Calculated properties

Within DFT-PBEsol, WTa in P21/m is found to have a density of electronic states g(E) within roughly 0.2 eV on either side of the Fermi level of 0.738 states/eV per atom, a mean Fermi speed of 5.670 10⁵ m/s, a Drude plasma energy ħω_p averaged over directions of 7.542 eV and a mean ρ$_0$ × λ over crystal directions of 6.741 10⁻¹⁶ Ω m².

Within AM05, PdNi2 in Immm is found to have a density of electronic states g(E) within roughly 0.2 eV on either side of the Fermi level of 1.748 states/eV per atom, a mean Fermi speed of 2.275 10⁵ m/s, a spin polarization near the Fermi level of -82.24 % and a maximum atom-resolved spin moment of 0.748 μB.

Within DFT-PBEsol, AlS in I4/mcm (at 2 GPa) (remark: doubtful) is found to have a density of electronic states g(E) within roughly 0.2 eV on either side of the Fermi level of 0.078 states/eV per atom.

Within DFT-PBEsol, CoPt$_2$Ni$_2$Si$_4$ in P3m1 is found to have a density of electronic states g(E) within roughly 0.2 eV on either side of the Fermi level of 0.492 states/eV per atom.

B2 MgLu in Pm-3m was studied in DFT-PBEsol, where its density of electronic states g(E) within roughly 0.2 eV on either side of the Fermi level equals 1.119 states/eV per atom, its mean Fermi speed equals 3.592 10⁵ m/s, its Drude plasma energy ħω_p averaged over directions equals 4.671 eV and its mean ρ$_0$ × λ over crystal directions equals 10.14 10⁻¹⁶ Ω m².

ordered Ta$_{0.5}$Nb$_{0.5}$O$_2$ in Cmmm (10 GPa) was studied in DFT-PBEsol, where its density of electronic states g(E) within roughly 0.2 eV on either side of the Fermi level equals 0.452 states/eV per atom.

Within WC, δ2-molybdenum mononitride (uniaxially strained by +0.5% along [0001]) is found to have a density of electronic states g(E) within roughly 0.2 eV on either side of the Fermi level of 0.810 states/eV per atom and a mean Fermi speed of 3.587 10⁵ m/s.

Within DFT-PBEsol, WMoCo6 in P-6m2 is found to have a density of electronic states g(E) within roughly 0.2 eV on either side of the Fermi level of 0.756 states/eV per atom, a spin polarization near the Fermi level of -8.66 % and a maximum atom-resolved spin moment of 0.335 μB.

Within DFT-PBE, ordered W$_{0.5}$Mo$_{0.5}$N in Pmm2 (uniaxially strained by -1.5% along [100]) is found to have a density of electronic states g(E) within roughly 0.2 eV on either side of the Fermi level of 0.529 states/eV per atom, a mean Fermi speed of 5.392 10⁵ m/s, an energy difference ΔE with respect to the unstrained lattice of 4.046 meV per atom and a uniaxial stress (tension positive) of -8.369 GPa.

Within DFT-r2SCAN, Zr3MoN4 in P-6m2 is found to have a density of electronic states g(E) within roughly 0.2 eV on either side of the Fermi level of 0.514 states/eV per atom.

B2 ScRu in Pm-3m (4 GPa) was studied in TPSS, where its density of electronic states g(E) within roughly 0.2 eV on either side of the Fermi level equals 0.821 states/eV per atom and its mean Fermi speed equals 5.661 10⁵ m/s.

Within DFT-PBEsol, InGa$_3$N$_2$As$_2$ in Pm (biaxial ε$_∥$ = +0.75%, (001) plane) is found to have a density of electronic states g(E) within roughly 0.2 eV on either side of the Fermi level of 0.113 states/eV per atom, an energy difference ΔE with respect to the unstrained lattice of 1.074 meV per atom and a mean in-plane stress σ$_∥$ (positive = tensile) of 1.329 GPa.

AgCu$_2$Sn in Fm-3m (biaxial ε$_∥$ = +4.5%, (111) plane) was studied in DFT-PBE, where its density of electronic states g(E) within roughly 0.2 eV on either side of the Fermi level equals 0.250 states/eV per atom, its energy difference ΔE with respect to the unstrained lattice equals 31.96 meV per atom and its mean in-plane stress σ$_∥$ (positive = tensile) equals 6.598 GPa.

Within DFT-PBEsol, chromium gallium carbide MAX phase in P6$_3$/mmc is found to have a density of electronic states g(E) within roughly 0.2 eV on either side of the Fermi level of 0.827 states/eV per atom.

Within rev-vdW-DF2, NbSiC$_2$ in R3m is found to have a density of electronic states g(E) within roughly 0.2 eV on either side of the Fermi level of 0.462 states/eV per atom and a mean Fermi speed of 3.431 10⁵ m/s.

Within DFT-PBEsol, Au$_2$PbSnO$_4$ in P-3m1 is found to have a density of electronic states g(E) within roughly 0.2 eV on either side of the Fermi level of 0.362 states/eV per atom.

Within DFT-PBE, a sheet of MnGaAlS4 (+1.5% uniaxial strain in its plane, at right angles to a shortest lattice vector) is found to have a density of electronic states g(E) within roughly 0.2 eV on either side of the Fermi level of 0.246 states/eV per atom, a spin polarization near the Fermi level of 22.54 %, a maximum atom-resolved spin moment of 3.892 μB, an energy difference ΔE with respect to the unstrained lattice of 0.712 meV per atom and a σ$_{2D}$ (uniaxial, tensile positive) of 1.141 N/m.

Within DFT-r2SCAN, SrPt2 in Fd-3m (on the lattice of BaPt2) is found to have a density of electronic states g(E) within roughly 0.2 eV on either side of the Fermi level of 0.625 states/eV per atom, a Voigt–Reuss–Hill shear modulus of 39.43 GPa, a polycrystalline Young's modulus (Hill) of 103.0 GPa, a c$_{11}$ of 132.3 GPa, a c$_{12}$ of 66.28 GPa and a c$_{44}$ of 44.42 GPa.

Within DFT-PBEsol, ZrMoN$_2$ in P-6m2 is found to have a density of electronic states g(E) within roughly 0.2 eV on either side of the Fermi level of 0.273 states/eV per atom and a mean Fermi speed of 2.389 10⁵ m/s.

Within vdW-DF, ordered CdS$_{0.5}$Se$_{0.5}$ in P4/nmm (remark: doubtful) is found to have a density of electronic states g(E) within roughly 0.2 eV on either side of the Fermi level of 0.080 states/eV per atom.

V$_4$C$_2$AsCl in P-6m2 was studied in LAK, where its density of electronic states g(E) within roughly 0.2 eV on either side of the Fermi level equals 0.846 states/eV per atom.

Mn$_3$Pd in Pm-3m was studied in DFT-PBE (remark: not the ground state), where its density of electronic states g(E) within roughly 0.2 eV on either side of the Fermi level equals 1.246 states/eV per atom, its mean Fermi speed equals 3.166 10⁵ m/s, its spin polarization near the Fermi level equals 17.19 % and its maximum atom-resolved spin moment equals 0.500 μB.

TaVN$_2$ in P-6m2 (ε$_{biax}$ = +2.4% in the (10-10) plane, all other strains zero) was studied in WC (remark: doubtful), where its density of electronic states g(E) within roughly 0.2 eV on either side of the Fermi level equals 0.084 states/eV per atom.

Within PBE+D3(BJ), CdGa$_2$Bi$_2$ in Cmmm is found to have a density of electronic states g(E) within roughly 0.2 eV on either side of the Fermi level of 0.506 states/eV per atom.